{"formula": "LaIn3Si2", "sg": "P6/mmm", "xc": "PET-OMAD-S (machine-learned potential)", "Hill shear modulus [GPa]": 5.44, "polycrystalline Young's modulus (Hill) [GPa]": 15.82, "stiffness matrix element C11 [GPa]": 62.05, "stiffness matrix element C12 [GPa]": 57.89, "stiffness matrix element C13 [GPa]": 49.10, "stiffness matrix element C33 [GPa]": 94.68}
{"formula": "MgHgSe2", "sg": "P-4m2", "xc": "DFT-PBE", "Hill shear modulus [GPa]": 14.80, "polycrystalline Young's modulus (Hill) [GPa]": 39.89, "stiffness matrix element C11 [GPa]": 69.76, "stiffness matrix element C12 [GPa]": 25.93, "stiffness matrix element C13 [GPa]": 37.48}
{"formula": "RhPt3Al6", "sg": "P3m1", "xc": "PET-OMat-S (machine-learned potential)", "Hill shear modulus [GPa]": 67.76, "polycrystalline Young's modulus (Hill) [GPa]": 176.5, "stiffness matrix element C11 [GPa]": 229.4, "stiffness matrix element C12 [GPa]": 108.6, "stiffness matrix element C13 [GPa]": 100.8, "stiffness matrix element C33 [GPa]": 260.1}
{"formula": "TiO2", "sg": "P42/mnm", "case": "on the lattice of SnO2", "xc": "DFT-PBEsol", "Hill shear modulus [GPa]": 78.90, "polycrystalline Young's modulus (Hill) [GPa]": 186.4, "stiffness matrix element C13 [GPa]": 84.48, "stiffness matrix element C33 [GPa]": 250.9, "stiffness matrix element C44 [GPa]": 88.38, "lab value": "unstrained TiO2 (rutile, P42/mnm): shear modulus 115 GPa (isotropic average), Young's modulus 283 GPa (ceramic), C13 147 GPa (single crystal), C33 480 GPa (298 K), C44 123.9 GPa (single crystal)"}
{"formula": "Ba2VRuO6", "sg": "P4/mmm", "xc": "PET-OMat-S (machine-learned potential)", "Hill shear modulus [GPa]": 88.42, "polycrystalline Young's modulus (Hill) [GPa]": 223.1, "stiffness matrix element C11 [GPa]": 247.4, "stiffness matrix element C12 [GPa]": 111.9, "stiffness matrix element C13 [GPa]": 98.12, "stiffness matrix element C33 [GPa]": 296.0}
{"formula": "Ga2Al2SbAs3", "sg": "R3m", "xc": "DFT-PBE", "Hill shear modulus [GPa]": 35.96, "polycrystalline Young's modulus (Hill) [GPa]": 89.56, "stiffness matrix element C11 [GPa]": 112.1, "stiffness matrix element C12 [GPa]": 35.95, "stiffness matrix element C13 [GPa]": 27.59, "stiffness matrix element C33 [GPa]": 121.0}
{"formula": "Zr2TiSe6", "sg": "P-3m1", "xc": "MACE-MPA-0 (machine-learned potential)", "Hill shear modulus [GPa]": 36.76, "polycrystalline Young's modulus (Hill) [GPa]": 95.74, "stiffness matrix element C11 [GPa]": 203.4, "stiffness matrix element C12 [GPa]": 50.55, "stiffness matrix element C13 [GPa]": 33.01, "stiffness matrix element C33 [GPa]": 116.9}
{"formula": "InGaSe2", "sg": "R3m", "xc": "MACE-MPA-0+D3(BJ) (machine-learned potential)", "Hill shear modulus [GPa]": 19.90, "polycrystalline Young's modulus (Hill) [GPa]": 49.94, "stiffness matrix element C11 [GPa]": 77.95, "stiffness matrix element C12 [GPa]": 26.85, "stiffness matrix element C13 [GPa]": 12.48, "stiffness matrix element C33 [GPa]": 54.55}
{"formula": "K2TaSbO6", "sg": "Fm-3m", "xc": "DFT-PBEsol", "Hill shear modulus [GPa]": 124.1, "polycrystalline Young's modulus (Hill) [GPa]": 304.3, "stiffness matrix element C11 [GPa]": 410.9, "stiffness matrix element C12 [GPa]": 72.56, "stiffness matrix element C44 [GPa]": 100.7, "Poisson's ratio (Hill)": 0.226}
{"formula": "PdFe2", "sg": "Immm", "xc": "PET-OMat-S (machine-learned potential)", "remark": "doubtful: it relaxed to a cell whose proportions differ from the given one's by over 8%", "Hill shear modulus [GPa]": 39.84, "polycrystalline Young's modulus (Hill) [GPa]": 111.0, "Poisson's ratio (Hill)": 0.393, "polycrystalline P-wave velocity [km s⁻¹]": 5.003, "transverse wave speed c_T in a polycrystalline solid [km s⁻¹]": 2.098, "θ_D from the mean sound velocity [K]": 297.9}
{"formula": "AuAg9InSn", "sg": "Pm", "xc": "MACE-MPA-0 (machine-learned potential)", "Hill shear modulus [GPa]": 19.42, "polycrystalline Young's modulus (Hill) [GPa]": 53.55, "Poisson's ratio (Hill)": 0.379, "polycrystalline P-wave velocity [km s⁻¹]": 3.109, "transverse wave speed c_T in a polycrystalline solid [km s⁻¹]": 1.373, "θ_D from the mean sound velocity [K]": 173.4}
{"formula": "Bi3SbSe3Te3", "sg": "R3m", "xc": "PET-MAD-S 1.6+D3(BJ) (machine-learned potential)", "Hill shear modulus [GPa]": 17.88, "polycrystalline Young's modulus (Hill) [GPa]": 45.53, "stiffness matrix element C11 [GPa]": 67.96, "stiffness matrix element C12 [GPa]": 21.80, "stiffness matrix element C13 [GPa]": 22.70, "stiffness matrix element C33 [GPa]": 40.20}
{"formula": "ThInTe", "sg": "P4/nmm", "xc": "PET-OMat-S (machine-learned potential)", "Hill shear modulus [GPa]": 29.46, "polycrystalline Young's modulus (Hill) [GPa]": 76.70, "stiffness matrix element C11 [GPa]": 95.90, "stiffness matrix element C12 [GPa]": 68.67, "stiffness matrix element C13 [GPa]": 44.08, "stiffness matrix element C33 [GPa]": 83.67}
{"formula": "rock-salt GeS", "xc": "PBE+SOC", "Hill shear modulus [GPa]": 48.49, "polycrystalline Young's modulus (Hill) [GPa]": 116.5, "stiffness matrix element C11 [GPa]": 170.6, "stiffness matrix element C12 [GPa]": 12.12, "stiffness matrix element C44 [GPa]": 34.51, "Poisson's ratio (Hill)": 0.201}
{"formula": "Zn2SeTe", "sg": "P3m1", "xc": "MACE-MPA-0 (machine-learned potential)", "Hill shear modulus [GPa]": 21.70, "polycrystalline Young's modulus (Hill) [GPa]": 56.69, "stiffness matrix element C11 [GPa]": 79.70, "stiffness matrix element C12 [GPa]": 38.82, "stiffness matrix element C13 [GPa]": 26.38, "stiffness matrix element C33 [GPa]": 95.41}
{"formula": "Y3AlO6", "sg": "R3", "xc": "MACE-MPA-0 (machine-learned potential)", "Hill shear modulus [GPa]": 68.28, "polycrystalline Young's modulus (Hill) [GPa]": 177.9, "stiffness matrix element C11 [GPa]": 277.1, "stiffness matrix element C12 [GPa]": 136.7, "stiffness matrix element C13 [GPa]": 92.49, "stiffness matrix element C33 [GPa]": 194.4}
{"formula": "MgSiO3", "sg": "R32", "xc": "MACE-MPA-0 (machine-learned potential)", "Hill shear modulus [GPa]": 117.1, "polycrystalline Young's modulus (Hill) [GPa]": 295.1, "stiffness matrix element C11 [GPa]": 355.7, "stiffness matrix element C12 [GPa]": 151.6, "stiffness matrix element C13 [GPa]": 101.7, "stiffness matrix element C33 [GPa]": 426.0, "lab value": "MgSiO3 (perovskite, Pnma): shear modulus 175 GPa (298 K); MgSiO3 (phase not stated): Young's modulus 90 GPa (ceramic)"}
{"formula": "Nb7V", "sg": "P2/m", "xc": "PET-OMAD-S (machine-learned potential)", "Hill shear modulus [GPa]": 22.02, "polycrystalline Young's modulus (Hill) [GPa]": 62.95}
{"formula": "SiSn", "sg": "P6_3mc", "xc": "DFT-PBE", "Hill shear modulus [GPa]": 37.31, "polycrystalline Young's modulus (Hill) [GPa]": 91.49, "stiffness matrix element C11 [GPa]": 111.4, "stiffness matrix element C12 [GPa]": 32.83, "stiffness matrix element C13 [GPa]": 21.40, "stiffness matrix element C33 [GPa]": 127.1}
{"formula": "TiNbRu2", "sg": "P4/mmm", "xc": "PET-OMat-S (machine-learned potential)", "Hill shear modulus [GPa]": 80.82, "polycrystalline Young's modulus (Hill) [GPa]": 215.7, "stiffness matrix element C11 [GPa]": 341.3, "stiffness matrix element C12 [GPa]": 136.1, "stiffness matrix element C13 [GPa]": 174.0, "stiffness matrix element C33 [GPa]": 302.1}
{"formula": "Ga5AlAs6", "sg": "Cm", "xc": "GFN1-xTB (tight binding)", "Hill shear modulus [GPa]": 29.16, "polycrystalline Young's modulus (Hill) [GPa]": 74.07, "Poisson's ratio (Hill)": 0.270, "empirical Vickers hardness estimate [GPa]": 4.404, "polycrystalline P-wave velocity [km s⁻¹]": 4.377, "transverse wave speed c_T in a polycrystalline solid [km s⁻¹]": 2.457}
{"formula": "ZnSnO3", "sg": "P2/c", "xc": "DFT-r2SCAN", "remark": "doubtful", "Hill shear modulus [GPa]": 46.74, "polycrystalline Young's modulus (Hill) [GPa]": 124.7, "Poisson's ratio (Hill)": 0.334, "polycrystalline P-wave velocity [km s⁻¹]": 5.206, "transverse wave speed c_T in a polycrystalline solid [km s⁻¹]": 2.596, "θ_D from the mean sound velocity [K]": 388.6}
{"formula": "YGaGe", "sg": "P-62m", "xc": "PET-OMAD-S (machine-learned potential)", "Hill shear modulus [GPa]": 22.40, "polycrystalline Young's modulus (Hill) [GPa]": 60.74, "stiffness matrix element C11 [GPa]": 94.31, "stiffness matrix element C12 [GPa]": 72.18, "stiffness matrix element C13 [GPa]": 47.88, "stiffness matrix element C33 [GPa]": 108.3}
{"formula": "Cd6SeTe5", "sg": "Cm", "xc": "Stillinger-Weber (force field)", "Hill shear modulus [GPa]": 21.33, "polycrystalline Young's modulus (Hill) [GPa]": 55.13, "Poisson's ratio (Hill)": 0.292, "polycrystalline P-wave velocity [km s⁻¹]": 3.523, "transverse wave speed c_T in a polycrystalline solid [km s⁻¹]": 1.908, "θ_D from the mean sound velocity [K]": 197.9}
{"formula": "B2NP", "sg": "P3m1", "xc": "PET-OMAD-S (machine-learned potential)", "Hill shear modulus [GPa]": 161.5, "polycrystalline Young's modulus (Hill) [GPa]": 386.9, "stiffness matrix element C11 [GPa]": 378.6, "stiffness matrix element C12 [GPa]": 83.33, "stiffness matrix element C13 [GPa]": 108.9, "stiffness matrix element C33 [GPa]": 618.4}
{"formula": "SnO2", "sg": "P4_2/mnm", "case": "constrained to the PbO2 lattice", "xc": "DFT-PBE", "Hill shear modulus [GPa]": 53.52, "polycrystalline Young's modulus (Hill) [GPa]": 123.4, "stiffness matrix element C11 [GPa]": 89.23, "stiffness matrix element C12 [GPa]": 15.36, "stiffness matrix element C13 [GPa]": 49.96, "stiffness matrix element C33 [GPa]": 187.5, "lab value": "unstrained SnO2 (cassiterite (rutile structure), P42/mnm): shear modulus 101.8 GPa (298 K, isotropic average)"}
{"formula": "AlBAs2", "sg": "P-4m2", "xc": "DFT-PBE", "Hill shear modulus [GPa]": 61.26, "polycrystalline Young's modulus (Hill) [GPa]": 149.4, "stiffness matrix element C11 [GPa]": 175.7, "stiffness matrix element C12 [GPa]": 24.13, "stiffness matrix element C13 [GPa]": 56.29}
{"formula": "Sn3Si5", "sg": "P-43m", "xc": "PET-OMat-S (machine-learned potential)", "Hill shear modulus [GPa]": 37.94, "polycrystalline Young's modulus (Hill) [GPa]": 94.18, "stiffness matrix element C11 [GPa]": 97.30, "stiffness matrix element C12 [GPa]": 42.29, "stiffness matrix element C44 [GPa]": 47.07}
{"formula": "rock-salt ZnO", "xc": "DFT (LDA)", "Hill shear modulus [GPa]": 75.23, "polycrystalline Young's modulus (Hill) [GPa]": 201.6, "stiffness matrix element C11 [GPa]": 285.0, "stiffness matrix element C12 [GPa]": 171.8, "stiffness matrix element C44 [GPa]": 91.04, "lab value": "ZnO (P63mc): Young's modulus 123.5 GPa (polycrystal, 298 K); ZnO (zincite, P63mc): shear modulus 44.2 GPa (polycrystal, 298 K, 99% dense, ultrasonic interferometry)"}
{"formula": "Ta5Mo3", "sg": "R32", "xc": "EAM (force field)", "Hill shear modulus [GPa]": 82.13, "polycrystalline Young's modulus (Hill) [GPa]": 218.5, "stiffness matrix element C11 [GPa]": 320.5, "stiffness matrix element C12 [GPa]": 151.8, "stiffness matrix element C13 [GPa]": 175.1, "stiffness matrix element C33 [GPa]": 286.3}
{"formula": "CoPtGe2Si2", "sg": "R-3m", "xc": "SevenNet-l3i5 (machine-learned potential)", "Hill shear modulus [GPa]": 18.54, "polycrystalline Young's modulus (Hill) [GPa]": 52.89, "stiffness matrix element C11 [GPa]": 150.5, "stiffness matrix element C12 [GPa]": 110.8, "stiffness matrix element C13 [GPa]": 103.1, "stiffness matrix element C33 [GPa]": 139.4}
{"formula": "hexagonal Na3Sb", "sg": "P63/mmc", "xc": "PET-OMat-S (machine-learned potential)", "Hill shear modulus [GPa]": 10.98, "polycrystalline Young's modulus (Hill) [GPa]": 27.34, "stiffness matrix element C11 [GPa]": 37.85, "stiffness matrix element C12 [GPa]": 13.67, "stiffness matrix element C13 [GPa]": 3.91, "stiffness matrix element C33 [GPa]": 42.52}